According to ωB97M-V/SMD//B3LYP-D4 with no outer waters, Sn(C2O4)(OH)⁻ (aq) (distorted trigonal pyramidal, singlet, ligand bound by 2 carboxyl O; ligand, in any protonation state: oxalate) has an IAO charge on Sn of 1.14 e, an oxalate ligand IAO charge of -1.53 e, a hydroxide ligand IAO charge of -0.61 e and a q_IAO(most positive H) of 0.381 e.